We ran PBEsol on rescaled r2SCAN geometries on a free-standing 2.08 nm thick (0001) film of Pt2Al3 (P-3m1) (20 atomic layers, both faces Al-terminated and cut 0.97 Å above the next Pt layer, 300 K, current along [11-20]) (remark: not checked against measurements) and found that its ballistic conductance per unit width G/W is 12.7 G₀/nm, its ballistic conductance per unit cross-sectional area is 0.474 ×10¹⁵ S/m², its specific ballistic conductance (G/A) divided by its bulk value is 0.977 and its conductivity ratio σ/σ_bulk assuming equal, constant relaxation times is 0.930.

We ran RPBE on rescaled r2SCAN geometries on a free-standing 1.12 nm thick (110) film of W (Im-3m) (5-atomic-layer slab, ordered O adsorption on the top side at a coverage of 7 × 10¹⁴ atoms/cm², conduction along [001] at 300 K) (remark: not checked against measurements) and found that its width-normalised ballistic conductance for a chemical potential shift of -0.2 eV is 11.1 G₀/nm, its width-normalised ballistic conductance for a chemical potential shift of -0.1 eV is 10.7 G₀/nm, its width-normalised ballistic conductance for a chemical potential shift of +0.1 eV is 12.0 G₀/nm and its width-normalised ballistic conductance for a chemical potential shift of +0.2 eV is 11.6 G₀/nm.

When a free-standing 2.31 nm thick (111) film of Ti-Al compound TiAl (P4/mmm) (slab of 10 atomic layers, T = 300 K, current in the [11-2] direction, Miller indices based on the 4-atom cell) is calculated with RPBE on rescaled r2SCAN geometries (remark: not checked against measurements; a lower magnetic state may have been missed; functionals differ widely on its moments), the ballistic conductance per unit width G/W is 13.5 G₀/nm, the ballistic conductance per unit cross-sectional area is 0.447 ×10¹⁵ S/m², the specific ballistic conductance (G/A) divided by its bulk value is 0.560, the conductivity ratio σ/σ_bulk assuming equal, constant relaxation times is 0.360 and the relative contribution of the majority spin channel to the total ballistic conductance is 56 %.

When a free-standing 1.24 nm thick (111) film of titanium silicide TiSi2 (Fddd) (shortest axis a, longest axis c, slab of 20 atomic planes terminated by Si on both sides, cut 0.28 Å above the next Si plane, top face carrying an ordered F layer at 4.4 atoms nm⁻², at 300 K with current in the [10-1] direction) is calculated with r2SCAN meta-GGA (remark: not checked against measurements), the ballistic conductance per unit width G/W is 5.91 G₀/nm, the ballistic conductance per unit cross-sectional area is 0.369 ×10¹⁵ S/m², the specific ballistic conductance (G/A) divided by its bulk value is 0.634 and the conductivity ratio σ/σ_bulk assuming equal, constant relaxation times is 0.314.

When a free-standing 0.57 nm thick (001) film of TaP (I41md) (4 atomic layers, unlike faces with the top one Ta-terminated, with 9 F atoms/nm² adsorbed in an ordered layer on the top face, 300 K, current along the less conductive in-plane <100> axis) is calculated with r2SCAN meta-GGA (remark: not checked against measurements), the ballistic conductance per unit width G/W is 2.35 G₀/nm, the ballistic conductance per unit cross-sectional area is 0.320 ×10¹⁵ S/m², the specific ballistic conductance (G/A) divided by its bulk value is 6.27 and the conductivity ratio σ/σ_bulk assuming equal, constant relaxation times is 3.28.

We ran r2SCAN meta-GGA on a free-standing 1.25 nm thick (101) film of iridium silicide IrSi (Pnma) (18-atomic-layer slab, both surfaces Ir-terminated, unrelaxed spacing of 0.21 Å to the subsurface Si layer, T = 300 K, transport along [010]) (remark: not checked against measurements; magnetic here, unlike the bulk, perhaps spuriously; functionals differ widely on its moments) and found that its width-normalised ballistic conductance for a chemical potential shift of -0.2 eV is 9.49 G₀/nm, its width-normalised ballistic conductance for a chemical potential shift of -0.1 eV is 10.8 G₀/nm, its width-normalised ballistic conductance for a chemical potential shift of +0.1 eV is 9.62 G₀/nm and its width-normalised ballistic conductance for a chemical potential shift of +0.2 eV is 9.56 G₀/nm.

When a free-standing 0.68 nm thick (111) film of Pt (Fm-3m) (3-atomic-layer slab, ordered Cl adsorption on the top side at a coverage of 7.5 × 10¹⁴ atoms/cm², conduction along [1-21] at 300 K) is calculated with r2SCAN on rescaled PBEsol geometries (remark: not checked against measurements; the adsorbed atoms are so close that they probably repel and overlap), the ballistic conductance per unit width G/W is 13.8 G₀/nm, the ballistic conductance per unit cross-sectional area is 1.57 ×10¹⁵ S/m², the specific ballistic conductance (G/A) divided by its bulk value is 0.761, the conductivity ratio σ/σ_bulk assuming equal, constant relaxation times is 0.632 and the fraction of the adsorbate-free film's ballistic conductance along the same lattice direction is 0.917.

When a free-standing 3.95 nm thick (111) film of Rh (Fm-3m) (number of atomic layers: 18, T: 300 K, transport axis: [10-1]) is calculated with PBEsol + non-self-consistent spin-orbit coupling on rescaled r2SCAN geometries (remark: not checked against measurements; functionals differ widely on its moments), the ballistic conductance per unit width G/W is 93.1 G₀/nm, the ballistic conductance per unit cross-sectional area is 1.84 ×10¹⁵ S/m², the specific ballistic conductance (G/A) divided by its bulk value is 0.804 and the conductivity ratio σ/σ_bulk assuming equal, constant relaxation times is 0.667.

We ran PBEsol on rescaled r2SCAN geometries on a free-standing 1.49 nm thick (110) film of AuAl2 (Fm-3m) (7 atomic layers, 300 K, current along [1-10]) (remark: not checked against measurements) and found that its ballistic conductance per unit width G/W is 13.2 G₀/nm, its ballistic conductance per unit cross-sectional area is 0.690 ×10¹⁵ S/m², its specific ballistic conductance (G/A) divided by its bulk value is 0.962 and its conductivity ratio σ/σ_bulk assuming equal, constant relaxation times is 0.780.

We ran RPBE on rescaled r2SCAN geometries on a free-standing 2.29 nm thick (100) film of ZrN (Fm-3m) (10 atomic layers, 300 K, current along [011]) (remark: not checked against measurements) and found that its ballistic conductance per unit width G/W is 30.8 G₀/nm, its ballistic conductance per unit cross-sectional area is 1.03 ×10¹⁵ S/m², its specific ballistic conductance (G/A) divided by its bulk value is 0.929 and its conductivity ratio σ/σ_bulk assuming equal, constant relaxation times is 0.839.

When a free-standing 1.45 nm thick (010) film of PtSi (Pnma) (8 atomic layers, 300 K, current along [001]) is calculated with r2SCAN meta-GGA (remark: not checked against measurements), the ballistic conductance per unit width G/W is 6.27 G₀/nm, the ballistic conductance per unit cross-sectional area is 0.336 ×10¹⁵ S/m², the specific ballistic conductance (G/A) divided by its bulk value is 0.860 and the conductivity ratio σ/σ_bulk assuming equal, constant relaxation times is 0.480.

We ran PBEsol on rescaled r2SCAN geometries on a free-standing 0.7 nm thick (110) film of Nb (Im-3m) (3-atomic-layer slab, ordered F adsorption on the top side at a coverage of 6.4 × 10¹⁴ atoms/cm², conduction along [1-1-1] at 300 K) (remark: not checked against measurements) and found that its ballistic conductance per unit width G/W is 9.84 G₀/nm, its ballistic conductance per unit cross-sectional area is 1.09 ×10¹⁵ S/m², its specific ballistic conductance (G/A) divided by its bulk value is 0.571, its conductivity ratio σ/σ_bulk assuming equal, constant relaxation times is 0.409 and its fraction of the adsorbate-free film's ballistic conductance along the same lattice direction is 0.717.

When a free-standing 0.36 nm thick (101) film of Ru-Al compound Ru2Al3 (I4/mmm) (6 atomic planes, both surfaces truncated at the Al plane 0.58 Å above the next Al plane, current in the [010] direction at 300 K) is calculated with RPBE on rescaled r2SCAN geometries (remark: not checked against measurements; partly reconstructed from the ideal cut), the ballistic conductance per unit width G/W is 2.88 G₀/nm, the ballistic conductance per unit cross-sectional area is 0.610 ×10¹⁵ S/m², the specific ballistic conductance (G/A) divided by its bulk value is 1.28 and the conductivity ratio σ/σ_bulk assuming equal, constant relaxation times is 0.851.

We ran r2SCAN meta-GGA on a free-standing 0.71 nm thick (111) film of Au (Fm-3m) (3-atomic-layer slab, ordered Cl adsorption on the top side at a coverage of 6.8 × 10¹⁴ atoms/cm², conduction along [10-1] at 300 K) (remark: not checked against measurements; the adsorbed atoms are so close that they probably repel and overlap) and found that its ballistic conductance per unit width G/W is 6.00 G₀/nm, its ballistic conductance per unit cross-sectional area is 0.651 ×10¹⁵ S/m², its specific ballistic conductance (G/A) divided by its bulk value is 0.721, its conductivity ratio σ/σ_bulk assuming equal, constant relaxation times is 0.462 and its fraction of the adsorbate-free film's ballistic conductance along the same lattice direction is 0.673.

We ran RPBE on rescaled r2SCAN geometries on a free-standing 0.72 nm thick (100) film of Nb-Al compound Nb3Al (Pm-3n) (transport at 300 K along the in-plane <100> axis of higher resistivity, slab of 5 atomic layers ending in Al/Nb planes on both sides) (remark: not checked against measurements; functionals differ widely on its moments) and found that its width-normalised ballistic conductance for a chemical potential shift of -0.2 eV is 5.66 G₀/nm, its width-normalised ballistic conductance for a chemical potential shift of -0.1 eV is 6.26 G₀/nm, its width-normalised ballistic conductance for a chemical potential shift of +0.1 eV is 3.04 G₀/nm and its width-normalised ballistic conductance for a chemical potential shift of +0.2 eV is 3.75 G₀/nm.

When a free-standing 1.19 nm thick (111) film of Ag (Fm-3m) (5-atomic-layer slab, ordered Cl adsorption on the top side at a coverage of 6.9 × 10¹⁴ atoms/cm², conduction along [10-1] at 300 K) is calculated with RPBE on rescaled r2SCAN geometries (remark: not checked against measurements; the adsorbed atoms are so close that they probably repel and overlap), the ballistic conductance per unit width G/W is 9.90 G₀/nm, the ballistic conductance per unit cross-sectional area is 0.631 ×10¹⁵ S/m², the specific ballistic conductance (G/A) divided by its bulk value is 0.728, the conductivity ratio σ/σ_bulk assuming equal, constant relaxation times is 0.550 and the fraction of the adsorbate-free film's ballistic conductance along the same lattice direction is 0.710.